DFT results

Formula & Symmetry & Theory & Result \\
\hline
Co$_2$Al$_2$S$_5$ & P2/c & r2SCAN+rVV10 & ρ$_{calc}$ 3.32 g/cm^3; energy relative to the most stable decomposition products 123 meV atom⁻¹; cohesive energy 4.46 eV/atom; Fermi-level density of states 0.06 per eV per atom \\
Au$_2$AgGa & P1 & r2SCAN & ρ$_{calc}$ 13.42 g/cm^3; energy relative to the most stable decomposition products 20 meV atom⁻¹; cohesive energy 3.27 eV/atom; Fermi-level density of states 0.25 per eV per atom \\
AlTaWO7 & P21 & r2SCAN+rVV10 & ρ$_{calc}$ 7.70 g/cm^3; energy relative to the most stable decomposition products 58 meV atom⁻¹; cohesive energy 6.88 eV/atom \\
WOI$_2$ & C2/m & r2SCAN+rVV10 & ρ$_{calc}$ 7.51 g/cm^3; energy relative to the most stable decomposition products 126 meV atom⁻¹; cohesive energy 4.34 eV/atom; Fermi-level density of states 0.44 per eV per atom \\